CaF2-type platinum dialuminide by the RPA on a second structure type (on r²SCAN's orbitals) => ΔE_RPA (rutile − this phase) 358 meV atom⁻¹, abs(E_RPA − E_RPA(rutile-type)) 358 meV atom⁻¹